{"formula": "SrAg4Sb2", "sg": "R-3m, rhombohedral", "case": "(10-10)-oriented surface, d_slab = 6.8 Å", "xc": "DFT-PBEsol", "remark": "doubtful", "density of states within about 0.2 eV of the Fermi level [states/eV per atom]": 0.490}
{"formula": "Fe2PtPd", "sg": "P4/mmm, tetragonal", "case": "(1 1 0)-oriented surface, d_slab = 3.8 Å", "xc": "DFT-PBE", "density of states within about 0.2 eV of the Fermi level [states/eV per atom]": 1.051, "spin polarisation near the Fermi level [%]": -64.97, "largest spin moment on one atom [μB]": 3.092}
{"formula": "ZrTiC2", "sg": "R-3m, rhombohedral", "case": "(11-20)-oriented surface, d_slab = 8.0 Å", "xc": "DFT (LDA)", "density of states within about 0.2 eV of the Fermi level [states/eV per atom]": 0.434}
{"formula": "FeCo2Ni2", "case": "film, in (100) orientation,, slab thickness of about 11 Å, indexed in the ordered cell, Co atoms nearest the surface replaced with Pt", "xc": "DFT-PBEsol", "density of states within about 0.2 eV of the Fermi level [states/eV per atom]": 1.170, "spin polarisation near the Fermi level [%]": -57.90, "largest spin moment on one atom [μB]": 2.704}